DFT results

We ran TASK on r2SCAN geometries on anatase TiO2 (I41/amd) with Ta on 6.25% of the Ti sites (1.8×10²¹ cm⁻³) (periodic array of neutral dopants, at the undoped r2SCAN lattice, no spin-orbit coupling) (remark: not checked against measurements) and found that its dopant scattering potential for electrons (rms matrix element times cell volume, between states 0.66 Å⁻¹ apart and 0.12 eV from the band edge) is 4 eV Å³. We ran LAK on r2SCAN geometries on MgZnO2(Pmc21):Si_Mg 12.5%, 2.6×10²¹ cm⁻³ (chemically ordered alloy, periodic neutral impurities, r2SCAN lattice of the undoped host, spin-orbit coupling neglected) (remark: not checked against measurements) and found that its dopant scattering potential for electrons (rms matrix element times cell volume, between states 0.96 Å⁻¹ apart and 1.88 eV from the band edge) is 35 eV Å³. We ran TASK on r2SCAN geometries on BP (F-43m) with a substitutional carbon concentration of 2.7×10²¹ cm⁻³ (6.25% of the boron sublattice) (neutral dopants in a periodic supercell, undoped r2SCAN lattice parameters, without SOC) (remark: not checked against measurements) and found that its dopant scattering potential for electrons (rms matrix element times cell volume, between states 1.39 Å⁻¹ apart and 0.10 eV from the band edge) is 70 eV Å³. We ran HSE06 on r2SCAN geometries on bulk InAs (F-43m) in which 3.12% of the indium sites are occupied by aluminum (impurity density 5.6×10²⁰ cm⁻³) (ordered neutral dopants, r2SCAN+rVV10 lattice parameters of the pristine host, spin-orbit coupling neglected) (remark: not checked against measurements) and found that its dopant scattering potential for electrons (rms matrix element times cell volume, between states 0.90 Å⁻¹ apart and 1.27 eV from the band edge) is 39 eV Å³. When cubic BN (F-43m) doped with S on 6.25% of the N sites (5.3×10²¹ cm⁻³) (neutral dopants in a periodic supercell, undoped r2SCAN lattice parameters, without SOC) is calculated with HSE06 on r2SCAN geometries (remark: not checked against measurements), the dopant scattering potential for electrons (rms matrix element times cell volume, between states 1.74 Å⁻¹ apart and 0.00 eV from the band edge) is 20 eV Å³. When cubic SrTiO3 (Pm-3m) with Y on 6.25% of the Sr sites (1.0×10²¹ cm⁻³) (periodic array of neutral dopants, at the undoped r2SCAN lattice, no spin-orbit coupling) is calculated with TASK on r2SCAN geometries (remark: not checked against measurements; forms that distort the whole host were lower), the dopant scattering potential for electrons (rms matrix element times cell volume, between states 0.80 Å⁻¹ apart and 0.09 eV from the band edge) is 4 eV Å³. We ran TASK on r2SCAN geometries on F-doped anatase TiO2 (I41/amd) with 1.56% of the O sites substituted (9.1×10²⁰ cm⁻³) (neutral dopants in a periodic supercell, undoped r2SCAN lattice parameters, without SOC) (remark: not checked against measurements) and found that its dopant scattering potential for electrons (rms matrix element times cell volume, between states 0.66 Å⁻¹ apart and 0.12 eV from the band edge) is 7 eV Å³. We ran TASK on r2SCAN geometries on Zr-doped anatase TiO2 (I41/amd) with 1.56% of the Ti sites substituted (4.6×10²⁰ cm⁻³) (neutral dopants in a periodic supercell, undoped r2SCAN lattice parameters, without SOC) (remark: not checked against measurements) and found that its dopant scattering potential for electrons (rms matrix element times cell volume, between states 0.66 Å⁻¹ apart and 0.12 eV from the band edge) is 35 eV Å³. When wurtzite-phase CdS (P6_3mc) with an Ga concentration of 5.5×10²⁰ cm⁻³ (2.78% of the Cd sites) (ordered neutral dopants, r2SCAN+rVV10 lattice parameters of the pristine host, spin-orbit coupling neglected) is calculated with LAK on r2SCAN geometries (remark: not checked against measurements), the dopant scattering potential for electrons (rms matrix element times cell volume, between states 0.47 Å⁻¹ apart and 0.85 eV from the band edge) is 160 eV Å³. We ran TASK on r2SCAN geometries on AlN (space group P63mc) doped with 1.3×10²¹ cm⁻³ Se (2.78% of the N sublattice) (periodic array of neutral dopants, undoped r2SCAN lattice, site symmetry m, no SOC) (remark: not checked against measurements) and found that its dopant scattering potential for electrons (rms matrix element times cell volume, between states 0.63 Å⁻¹ apart and 0.80 eV from the band edge) is 49 eV Å³. When GaN:B (P6_3mc, N_B = 6.1×10²⁰ cm⁻³, substitutional on 1.39% of the Ga sublattice) (neutral dopants in a periodic supercell, undoped r2SCAN lattice parameters, without SOC) is calculated with LAK on r2SCAN geometries (remark: not checked against measurements), the dopant scattering potential for electrons (rms matrix element times cell volume, between states 0.40 Å⁻¹ apart and 0.65 eV from the band edge) is 36 eV Å³. When cubic SrTiO3 (Pm-3m) doped with Nb on 12.5% of the Ti sites (2.1×10²¹ cm⁻³) (neutral dopants in a periodic supercell, undoped r2SCAN lattice parameters, without SOC) is calculated with LAK on r2SCAN geometries (remark: not checked against measurements; forms that distort the whole host were lower), the dopant scattering potential for electrons (rms matrix element times cell volume, between states 0.80 Å⁻¹ apart and 0.09 eV from the band edge) is 39 eV Å³.